DFT results

rubidium copper arsenide (Rb<sub>2</sub>CuAs) (space group Cmcm, orthorhombic); DD-r²SCANH with spin-orbit coupling; calculated bandgap energy 2.30 eV
spinel GeN<sub>4</sub>Sn<sub>2</sub>, (311) facet; r²SCAN+rVV10 (remark: may be polar); surface formation energy 2.01 J/m²
lead rhodium sulfide (Pb<sub>15</sub>RhS<sub>32</sub>) (space group C2, monoclinic); HSE06; calculated bandgap energy 0.00 eV
NiPt<sub>2</sub>Bi<sub>3</sub> intermetallic (space group P6<sub>3</sub>/mmc, hexagonal); r²SCAN; density 13.67 g/cm³; decomposition energy ΔE<sub>d</sub> (compound minus competing phases) 53 meV atom⁻¹; cohesive energy 3.99 eV/atom; density of states at the Fermi energy 0.47 per eV per atom
thallium indium oxide (Tl<sub>3</sub>InO<sub>6</sub>) (space group Ia-3, cubic), ion: O, by: vacancy, directions: 3; r²SCAN (on a learned potential's structures, which DFT didn't relax again where its forces were small, with any size correction from that potential's own relaxations); migration barrier E<sub>m</sub> for 3D O diffusion by the vacancy mechanism 0.68 eV
Sr15AcCr15AtO64 (space group P-4); HSE06; calculated bandgap energy 1.60 eV
yttrium nickel silicide (YNi<sub>4</sub>Si) (space group Cmmm, orthorhombic), (010) facet, nonmagnetic calculation; r²SCAN; surface formation energy 2.02 J/m²
Gd<sub>3</sub>HMgO<sub>5</sub> (space group Cmc2<sub>1</sub>, orthorhombic); HSE06; calculated smallest direct gap 5.00 eV; calculated band gap with SOC 4.98 eV